Within WC, Ni3Ag (space group Pm-3m) (on the lattice of Ni3In) is found to have a density of states within about 0.2 eV of the Fermi level of 1.460 states/eV per atom, a mean Fermi velocity of 2.350 10⁵ m/s, a spin polarisation near the Fermi level of -70.84 % and a largest spin moment on one atom of 0.545 μB.

Within HSEsol, Ti2GeSi2 (space group #71) is found to have a density of states within about 0.2 eV of the Fermi level of 0.190 states/eV per atom.

V3Mo2 (space group #166) was studied in AM05, where its formation energy equals -0.11 eV per atom.

cesium hexafluoroosmate(V) (space group #166) (+1.2% [1-100]/[11-20] shear strain) was studied in DFT (PBEsol), where its largest spin moment on one atom equals 1.587 μB, its energy relative to the unstrained cell equals 0.061 meV/atom and its shear stress equals 0.086 GPa.

Within HISS+SOC, SnGe7Si4 (space group #1) ((001)-plane biaxial strain: +0.8%) is found to have a calculated smallest direct gap of 1.035 eV, an energy relative to the unstrained cell of 1.822 meV/atom and a mean in-plane stress, positive in tension of 1.606 GPa.

CaLaAg4 (space group #44) was studied in HISS, where its calculated band gap equals 0.00 eV.

Within r2SCAN meta-GGA, 8H-silicon carbide (space group #186) ([1-100] axis strained uniaxially by -3%) is found to have a lattice constant a of 3.016 Å, a lattice constant c of 20.18 Å, a density of 3.292 g/cm³, a mean distance to the nearest neighbour of 1.856 Å, a shortest distance from Si to its first shell of neighbours of 1.855 Å and a longest distance from Si to its first shell of neighbours of 1.890 Å. Experimentally, unstrained SiC (8H, P63mc) has a = 3.079, c = 20.147 Å. Experimentally, unstrained SiC (phase not stated) has a density of 3.17 g/cm³ (293 K).

Within GW (G0W0@HSE06), KGeP (space group #156) is found to have a calculated band gap of 1.77 eV.

Mg4CuGa (space group #97) ((100)-plane biaxial strain: -3%) was studied in r2SCAN+SOC, where its volume equals 18.5 Å³ per atom.

Y2ScRh3Ni3In3 (space group #44) was studied in SevenNet-l3i5 (machine-learned potential) (remark: doubtful), where its energy of mixing from ScRhNiIn and YRhNiIn in the F-43m structure equals -13.97 meV/atom.

MnCoNiMg (space group #216) was studied in HISS, where its density of states within about 0.2 eV of the Fermi level equals 0.433 states/eV per atom, its spin polarisation near the Fermi level equals -38.67 % and its largest spin moment on one atom equals 4.342 μB.

HfZr4Ag (space group P4/mmm) was studied in r2SCAN meta-GGA (remark: doubtful), where its Drude plasma energy (along c) equals 2.674 eV.